First-principles data

hexagonal InNiO3 in P6_3/mmc, no. 194 by DFT-PBEsol (remark: doubtful: it includes the strain energy of another functional's geometry) → ΔEf -1.18 eV atom⁻¹
rhombohedral AsGa2Sb in R3m, no. 160 by PET-MAD-S 1.6 (machine-learned potential) → ΔEf -0.31 eV atom⁻¹